SrF₂ surface with (111) orientation, reaction Sr* + 2 F* + 2 CO(g) → Sr vacancy + SrF2(CO)2(g) at a top Sr atom (originally bonded to 7 F), in-plane supercell area: 1.29 nm2; r²SCAN+rVV10 (remark: not checked against measurements); ΔE_overall per atom removed 6.10 eV
fluorinated (-111)-oriented slab of monoclinic HfO₂ with 18.3 × 10¹⁴ fluorine atoms per cm², reaction Hf* + 4 F* + 3 CH3OH(g) → Hf vacancy + HfF(OCH3)3(g) + 3 HF(g) at a top Hf atom (originally bonded to 6 F; already out on the surface, 6.3 Å from its lattice site), with surface reconstruction, 1.31 nm² surface cell; r²SCAN+rVV10 (remark: this method missed its lab check on which materials etch; the surface has many rebuilt forms, and lower ones may exist; the surface is metastable, as it has a lower form); ΔE_overall per atom removed 3.91 eV
GaF₃(01-12) with a single GaF₃ unit added, reaction Ga* + 3 F* + 3 HI(g) → GaI3(g) + 3 HF(g) at the added Ga atom (originally bonded to 6 F), in-plane supercell area: 2.01 nm2; rev-vdW-DF2//r²SCAN+rVV10 (remark: r2SCAN+rVV10 missed its lab check on which materials etch); ΔE_overall per atom removed 0.46 eV
F-terminated bixbyite In₂O₃(111) (3.4 F nm⁻²), reaction In* + 3 F* + N2H4(g) → In vacancy + InF3(N2H4)(g) at a top In atom (originally bonded to 3 O and 3 F), in-plane supercell area: 1.78 nm2; RPBE//r²SCAN+rVV10 (remark: not checked against measurements); ΔE_overall per atom removed 2.72 eV
β-ZrF₄(100) bearing one additional ZrF₄ unit, reaction Zr* + 4 F* + 4 CF3COOH(g) → Zr(CF3COO)4(g) + 4 HF(g) at the added Zr atom (originally bonded to 6 F), in-plane supercell area: 1.54 nm2; rev-vdW-DF2//r²SCAN+rVV10 (remark: r2SCAN+rVV10 missed its lab check on which materials etch); ΔE_overall per atom removed 2.36 eV
HfF₄ surface with (100) orientation, reaction Hf* + 4 F* + 4 H2O(g) → Hf vacancy + Hf(OH)4(g) + 4 HF(g) at a top Hf atom (originally bonded to 6 F), in-plane supercell area: 1.52 nm2; r²SCAN+rVV10 (remark: this method missed its lab check on which materials etch); ΔE_overall per atom removed 5.91 eV
amorphous-state HfOF₂, reaction Hf* + 4 F* + 3 HCOOH(g) → Hf vacancy + HfF(HCOO)3(g) + 3 HF(g) at a top Hf atom (originally bonded to 6 F), in-plane supercell area: 1.39 nm2; HSE06-D3(BJ)//r²SCAN+rVV10 (remark: r2SCAN+rVV10 missed its lab check on which materials etch; one site of one small amorphous model); ΔE_overall per atom removed 3.02 eV
bulk crystalline MgF₂ [P42/mnm], etch reaction MgF2(s) + 2 CH3COOH(g) → Mg(CH3COO)2(g) + 2 HF(g); RPBE//r²SCAN+rVV10 (remark: only r2SCAN+rVV10 has a lab check's verdict); ΔE_overall per atom removed 2.40 eV